Computed values

the gas-phase reaction cyclo[CH(CH2CH3)CH2CH2CH2CH2CH2] → cyclo[CH(CH2CH3)CH2CH2CH2CHCH] + H2 was studied in rev-vdW-DF2//PBE0-D3(BJ) (remark: not checked against measurements), where its reaction enthalpy at 298 K equals 109.4 kJ/mol.
the gas-phase reaction MoO2Br2 + SiH3OH → MoO(OSiH3)(OH)Br2 (second reactant: a molecular model of a lone silanol, in its smallest model; surface modeled: silica) was studied in PBE0-D3(BJ)//ωB97X-D3(BJ) (remark: not checked against measurements), where its reaction enthalpy at 298 K equals -20.4 kJ/mol.
the gas-phase reaction SiCl3OCH(CH2N(CH3)2)(CH3) → SiCl3OC(CH2)(CH3) + HN(CH3)2 was studied in CCSD(T)//PBE0-D3(BJ) (remark: not checked against measurements), where its reaction enthalpy at 298 K equals 80.5 kJ/mol.
the gas-phase reaction Mo(MeCp)(CO)2(NO) + H2 → MoH(CO)2(NO) + MeCpH was studied in CCSD(T)//PBE0-D3(BJ) (remark: not checked against measurements), where its reaction enthalpy at 298 K equals 320.6 kJ/mol.
the gas-phase reaction O2 → 2 O was studied in ωB97M(2)//PBE0-D3(BJ) (remark: not checked against measurements), where its reaction enthalpy at 298 K equals 502.3 kJ/mol.
the vapor-phase conversion of Pt(CH3)2 into PtH(CH3)2(OH) via H2O oxidative addition was studied in r2SCAN-D4//ωB97X-D3(BJ) (remark: the same calculation in ωB97M-V missed its lab check on transition metals' reaction enthalpies), where its reaction enthalpy at 298 K equals -14.2 kJ/mol.
the gas-phase reaction WBr4 + NH3 → WBr3(NH2) + HBr was studied in ωB97M-V//PBE0-D3(BJ) (remark: not checked against measurements), where its reaction enthalpy at 298 K equals 42.6 kJ/mol, its Gibbs energy of reaction at 298 K and 1 bar equals 36 kJ/mol, its Gibbs energy of reaction at 500 K and 1 bar equals 30 kJ/mol and its Gibbs energy of reaction at 700 K and 1 bar equals 22 kJ/mol.
the gas-phase reaction SiCl2I2 → SiCl2I + I was studied in ωB97M-V//PBE0-D3(BJ), where its reaction enthalpy at 298 K equals 283.0 kJ/mol.
Within RPBE//PBE0-D3(BJ), the gas-phase reaction Al(C2H5)2(EtCp) → Al(EtCp) + CH3CH2CH2CH3 (remark: not checked against measurements) is found to have a reaction enthalpy at 298 K of -23.1 kJ/mol.
the gas-phase reaction Ti(N(CH3)2)2Cl2 → Ti(N(CH3)2)2Cl + Cl was studied in ωB97M-V//PBE0-D3(BJ) (remark: not checked against measurements), where its reaction enthalpy at 298 K equals 425.8 kJ/mol.
the gas-phase reaction PH2(NEtMe) → PH3 + MeN=CHMe was studied in ωB97M-V//PBE0-D3(BJ) (remark: not checked against measurements), where its reaction enthalpy at 298 K equals 59.7 kJ/mol, its Gibbs energy of reaction at 298 K and 1 bar equals 14 kJ/mol, its Gibbs energy of reaction at 500 K and 1 bar equals -18 kJ/mol and its Gibbs energy of reaction at 700 K and 1 bar equals -50 kJ/mol.
Within CCSD(T)//ωB97X-D3(BJ), the gas-phase addition MoO2Cl2 + CH4 → Mo(CH3O)(OH)Cl2 (remark: not checked against measurements) is found to have a reaction enthalpy at 298 K of 148.2 kJ/mol.
Within ωB97M(2)//PBE0-D3(BJ), the gas-phase reaction AlMe3 + NH3 → AlMe2(NH2) + CH4 (remark: not checked against measurements) is found to have a reaction enthalpy at 298 K of -103.0 kJ/mol.
Within CCSD(T)//PBE0-D3(BJ), the gas-phase reaction Sn(tBu)(NMe2)3 + NH3 → Sn(NH2)(NMe2)3 + isobutane (remark: not checked against measurements) is found to have a reaction enthalpy at 298 K of -24.5 kJ/mol.
Within r2SCAN-D4//ωB97X-D3(BJ) (ωB97X-V for some structures), the gas-phase protolysis Ni(acac)2 + N2H4 → Ni(NH2NH)(acac) + Hacac (Hacac: acetylacetone (enol), acac: acetylacetonate) (remark: the same calculation in ωB97M-V missed its lab check on transition metals' reaction enthalpies; a ground state's spin is unsure) is found to have a reaction enthalpy at 298 K of 43.4 kJ/mol.
the gas-phase ligand-exchange reaction NbI5 + Al(CH3)3 → Nb(CH3)I4 + Al(CH3)2I was studied in PBE0-D3(BJ)//ωB97X-D3(BJ) (remark: not checked against measurements), where its reaction enthalpy at 298 K equals -32.1 kJ/mol.